Formula	Symmetry	System	Functional	Remark	Result	measured
NiP2O6	No. 15	at a temperature of 300 K	r²SCAN+U	-	force from third-order IFCs as % of that from second-order IFCs at classical thermal displacements 12; percentage contribution of four-phonon processes to the scattering of heat-carrying phonons 12; coherences' conductivity κC as a percentage of total lattice thermal conductivity 4	-
Ag2HgSiSe3S	No. 8	-	HSE06 + SOC	-	600 K intrinsic carrier concentration 2.1e+14 cm^-3; 900 K intrinsic carrier concentration 2.3e+16 cm^-3	-
Ba5HfN4F2	No. 38	-	r²SCAN	-	electronic contribution to the dielectric constant 5.40; ε_ion 9.78; refractive index 2.32; birefringence 0.097; R (below Eg) 0.159; electronic polarizability 37.5 Å³ per formula unit	-
B19 WIr	-	-	r²SCAN	-	energy of the highest-frequency phonon mode 27 meV	-
ordered NiGe0.5Si0.5	No. 26	-	r²SCAN	-	plasma energy ħω_p along a 5.5 eV; plasma energy ħω_p in the b direction 4.8 eV; ωp (E ∥ c) 5.5 eV	-
InSbSe	No. 6	-	r²SCAN+rVV10 and r²SCAN	signs depend on the cell's orientation	piezoelectric charge constant (d11) 0.7 pC/N; piezoelectric charge constant (d12) -0.5 pC/N; piezoelectric charge constant (d13) -1.0 pC/N; piezoelectric charge constant (d15) -8.3 pC/N; piezoelectric charge constant (d24) -8.9 pC/N; piezoelectric charge constant (d26) -1.4 pC/N	-
Co2PdRhO6	No. 146	-	r²SCAN+U and HSE06	-	wavenumber of the most intense infrared band 610 cm^-1; IR intensity of the most intense mode 975 km/mol; sum of infrared (IR) band intensities 3762 km/mol; highest polar longitudinal optical phonon frequency 638 cm^-1	-
TlBa2SbO6	No. 225	electron carriers	HSE06 + SOC	-	maximum power factor per unit relaxation time (PF/τ) at 300 K 1.6 ×10¹⁰ W/(m K² s); maximum power factor per unit relaxation time (PF/τ) at 600 K 4.4 ×10¹⁰ W/(m K² s); maximum power factor per unit relaxation time (PF/τ) at 900 K 7.9 ×10¹⁰ W/(m K² s)	-
ordered W0.75Mo0.25SeS	No. 156	-	r²SCAN+rVV10	without LO-TO splitting	maximum zone-center phonon frequency (no LO-TO splitting) 431 cm^-1	-
GaPO2S2	C2	-	r²SCAN	-	Froehlich coupling parameter of the electron polaron 1.68; conduction-band polaron binding energy 92 meV; polaron mass for electrons 0.97 m0; Fröhlich coupling constant α for holes 2.28; hole-polaron binding energy Eb 125 meV; polaron-renormalized hole effective mass 2.0 m0	-
ZnInGaTeSe3	No. 1	-	r²SCAN	signs depend on the cell's orientation	second-order NLO tensor element d13 3.42 pm/V; second-order NLO tensor element d31 -1.61 pm/V; second-order NLO tensor element d11 -0.96 pm/V; second-order NLO tensor element d12 0.64 pm/V	-
SrCaZnP2	Cmc21	-	r²SCAN	-	average second-order on-site IFC of Sr atoms 84 N/m; average second-order on-site IFC of Ca atoms 70 N/m; average second-order on-site IFC of Zn atoms 98 N/m; average second-order on-site IFC of P atoms 109 N/m	-
HfW2O8	P213	-	r²SCAN	without LO-TO splitting	maximum zone-center phonon frequency (no LO-TO splitting) 1042 cm^-1	-
LiI	No. 186	-	r²SCAN+rVV10 and r²SCAN	-	C11 24.5 GPa; C12 14.2 GPa; C13 12.4 GPa; C33 27.1 GPa; C44 4.8 GPa	-
LaAuSn	No. 186	-	r²SCAN	-	percentage change in lattice constant a for a volume change of 1% 0.11; percentage change in lattice constant c for a volume change of 1% 0.79	-
half-Heusler ScNiSb	-	p-type carriers	r²SCAN + SOC	The undoped crystal's own electrons and holes change the coefficient by 10 μV/K or more up to 10¹⁹ per cm³ at 600 K and up to 10²⁰ at 900 K, and the second set's often at heavier doping and lower temperature too. Those values hang on the gap, and on giving electrons and holes the same relaxation time. HSE06 gives these bands a gap of 0.35 eV	Seebeck coefficient α for a doping density of 1e+18/cm³ at 900 K 34 μV/K; Seebeck coefficient α for a doping density of 1e+19/cm³ at 900 K 74 μV/K; Seebeck coefficient α for a doping density of 1e+20/cm³ at 900 K 220 μV/K; Seebeck coefficient α for a doping density of 1e+21/cm³ at 900 K 107 μV/K	-
ordered W0.5Mo0.5Se2	No. 187	electron carriers	HSE06 + SOC	-	maximum power factor per unit relaxation time (PF/τ) at 300 K 18 ×10¹⁰ W/(m K² s); maximum power factor per unit relaxation time (PF/τ) at 600 K 46 ×10¹⁰ W/(m K² s); maximum power factor per unit relaxation time (PF/τ) at 900 K 65 ×10¹⁰ W/(m K² s)	-
ZnSeO3	No. 14	at a temperature of 300 K	r²SCAN	-	frequency at 50% cumulative lattice thermal conductivity for 100 nm grains 52 cm^-1; frequency at 90% cumulative lattice thermal conductivity for 100 nm grains 187 cm^-1	-
MnAl2Te4	No. 82	at a temperature of 600 K	r²SCAN+rVV10	-	phonon frequency at which cumulative κ_lat reaches 50% of the total 32 cm^-1; phonon frequency at which cumulative κ_lat reaches 90% of the total 74 cm^-1	-
calcite-type ScBO3	-	-	HSE06	-	electronic contribution to the dielectric constant 3.40; refractive index 1.84; birefringence 0.082; R (below Eg) 0.088; electronic polarizability 5.31 Å³ per formula unit	refractive index = 1.78 (calcite type, along c)
SrFeRuO6	No. 149	-	r²SCAN+U and HSE06	signs depend on the cell's orientation	piezoelectric constant e14 -0.13 C/m2; piezoelectric constant e22 0.10 C/m2	-
AlSbO4	No. 65	at a temperature of 600 K	r²SCAN	-	lattice thermal conductivity along the a axis 19 W/m-K; κL along b 12 W/m-K; κph ∥ c 24 W/m-K	-
Sr5Cu2O8	No. 139	-	r²SCAN	-	E_hull 36 meV per atom; atomization energy per atom 4.90 eV atom⁻¹; volumetric mass density 5.43 g/cm³	-
CoMn2Ti2S8	C2/m	at 300 K	r²SCAN	-	median free path ℓ of the phonons that carry heat 18 nm; median group velocity of heat-carrying phonons 2.9 km s⁻¹; median phonon lifetime (heat-carrying modes) 5.6 ps	-